DFT results

compound & symmetry & method & lowest optical phonon at the zone centre (negative if imaginary) [cm⁻¹] \\
\hline
orthorhombic Nb3PtN (niobium platinum nitride) & Pmmm, No. 47 & MACE-MPA-0 (machine-learned potential) & 72.92 \\